Calculated properties

gas-phase negative ion formation via e⁻ + WF₄Cl → WF₃Cl + F⁻
functional: B2GP-PLYP-D3(BJ)//ωB97X-D3(BJ)
remark: not checked against measurements; a ground state's spin is unsure
Eth (thermochemical, 0 K): 1.49 eV

the gas-phase dissociative ionization e⁻ + ZrFCl → ZrCl⁺ + F + 2 e⁻
functional: B2GP-PLYP-D3(BJ)//ωB97X-D3(BJ)
remark: not checked against measurements
Eth (thermochemical, 0 K): 13.35 eV

gas-phase dissociative electron attachment e⁻ + ZnH(NEt2) → ZnH + NEt2⁻
functional: PBE0-D3(BJ)//ωB97X-D3(BJ)
remark: not checked against measurements
Eth (thermochemical, 0 K): 2.31 eV

gas-phase negative ion formation via e⁻ + S₃ → S₂ + S⁻, parent molecule: trisulfur
functional: B2GP-PLYP-D3(BJ)//ωB97X-D3(BJ)
remark: not checked against measurements
Eth (thermochemical, 0 K): 0.49 eV

gas-phase dissociative electron attachment e⁻ + HtBu-amd → CH3C(NH)NC(CH3)3 + tBu⁻, parent molecule: N,N'-di-tert-butylacetamidine
functional: ωB97M-V//ωB97X-D3(BJ)
remark: not checked against measurements
Eth (thermochemical, 0 K): 3.43 eV

gas-phase ion-pair formation e⁻ + AcOMe → CH3C(O)OCH2⁺ + H⁻ + e⁻, parent molecule: methyl acetate
functional: r²SCAN-D4//ωB97X-D3(BJ)
remark: not checked against measurements
Eth (thermochemical, 0 K): 10.63 eV

appearance of F⁺ from gaseous NbFCl₃ under electron impact (co-products: NbCl₃ + 2 e⁻)
functional: CCSD(T)//ωB97X-D3(BJ)
remark: not checked against measurements
Eth (thermochemical, 0 K): 22.90 eV

gas-phase negative ion formation via e⁻ + TiCl₃(NH₃) → TiCl₂(NH₃) + Cl⁻
functional: B2GP-PLYP-D3(BJ)//ωB97X-D3(BJ)
remark: not checked against measurements
Eth (thermochemical, 0 K): 0.99 eV

gas-phase dissociative ionization e⁻ + SiH3(OtBu) → SiH3 + OtBu⁺ (rearranged) + 2 e⁻
functional: B2GP-PLYP-D3(BJ)//ωB97X-D3(BJ)
remark: not checked against measurements
Eth (thermochemical, 0 K): 10.58 eV

the gas-phase dissociative ionization e⁻ + As(OH)3 → As(OH)2⁺ + OH + 2 e⁻
functional: CCSD(T)//ωB97X-D3(BJ)
remark: not checked against measurements
Eth (thermochemical, 0 K): 11.45 eV

gas-phase negative ion formation via e⁻ + AsOBr → AsO + Br⁻
functional: r²SCAN-D4//ωB97X-D3(BJ)
remark: not checked against measurements
Eth (thermochemical, 0 K): -0.31 eV

the gas-phase dissociative electron attachment e⁻ + HfCl3(NH2) → HfCl2(NH2) + Cl⁻
functional: ωB97M-V//ωB97X-D3(BJ)
remark: not checked against measurements
Eth (thermochemical, 0 K): 1.70 eV

electron-induced heterolytic cleavage AuCl(C₂H₄) → Au(C₂H₄)⁺ + Cl⁻ in the gas phase
functional: B2GP-PLYP-D3(BJ)//ωB97X-D3(BJ)
remark: not checked against measurements
Eth (thermochemical, 0 K): 7.73 eV

the gas-phase ion-pair formation e⁻ + HC3N → C2H⁺ + CN⁻ + e⁻, parent molecule: cyanoacetylene
functional: B2GP-PLYP-D3(BJ)//ωB97X-D3(BJ)
remark: not checked against measurements
Eth (thermochemical, 0 K): 14.35 eV

the gas-phase dissociative electron attachment e⁻ + BeH2 → BeH + H⁻
functional: r²SCAN-D4//ωB97X-D3(BJ)
remark: not checked against measurements
Eth (thermochemical, 0 K): 3.09 eV

electron-induced heterolytic cleavage C₂F₂ → C₂F⁺ + F⁻ in the gas phase, parent molecule: difluoroacetylene
functional: r²SCAN-D4//ωB97X-D3(BJ)
remark: not checked against measurements
Eth (thermochemical, 0 K): 12.92 eV

the gas-phase dissociative ionization e⁻ + RhO → Rh + O⁺ + 2 e⁻
functional: r²SCAN-D4//ωB97X-D3(BJ)
remark: not checked against measurements; a ground state's spin is unsure; an atom's spin-orbit lowering may be too small
Eth (thermochemical, 0 K): 18.10 eV

gas-phase ion-pair formation e⁻ + TiCp(NH2) → TiCp⁺ + NH2⁻ + e⁻
functional: B2GP-PLYP-D3(BJ)//ωB97X-D3(BJ)
remark: not checked against measurements
Eth (thermochemical, 0 K): 9.12 eV

the gas-phase dissociative electron attachment e⁻ + ScI2 → ScI⁻ + I
functional: ωB97M-V//ωB97X-D3(BJ)
remark: not checked against measurements
Eth (thermochemical, 0 K): 2.31 eV

fragmentation of a free TiS molecule into the Ti⁻ anion and atomic sulfur upon electron capture
functional: CCSD(T)//ωB97X-D3(BJ)
remark: not checked against measurements; some of this molecule's thresholds have a large triples correction
Eth (thermochemical, 0 K): 4.66 eV

gas-phase dissociative ionization e⁻ + ZnMe(dmae) → ZnMe + dmae⁺ (rearranged) + 2 e⁻, dmae: 2-dimethylaminoethoxo
functional: r²SCAN-D4//ωB97X-D3(BJ)
remark: not checked against measurements
Eth (thermochemical, 0 K): 9.08 eV

gas-phase ion-pair formation e⁻ + ZrCp(NMe2) → ZrCp⁺ + NMe2⁻ + e⁻
functional: B2GP-PLYP-D3(BJ)//ωB97X-D3(BJ)
remark: not checked against measurements
Eth (thermochemical, 0 K): 8.88 eV

the gas-phase dissociative electron attachment e⁻ + Ru(EtCp)(CO)2 → Ru(CO)2⁻ + EtCp
functional: r²SCAN-D4//ωB97X-D3(BJ)
remark: not checked against measurements
Eth (thermochemical, 0 K): 2.53 eV

gas-phase dissociative electron attachment e⁻ + PtHMe3 → PtHMe2⁻ + CH3
functional: CCSD(T)//ωB97X-D3(BJ)
remark: not checked against measurements
Eth (thermochemical, 0 K): -0.30 eV